formula & symmetry & functional & remark & energy of mixing ΔE$_{mix}$ (reference states: Sn$_{2}$Se$_{3}$ and Sn$_{2}$S$_{3}$, both in space group R$\bar{3}$m) [meV atom⁻¹] \\
\hline
Sn4SeS5 & Pm & HSE & doubtful: it includes the strain energy of another functional's geometry & -0.732 \\
Sn4Se3S3 & P2/m & HSE & doubtful: it includes the strain energy of another functional's geometry & 7.351 \\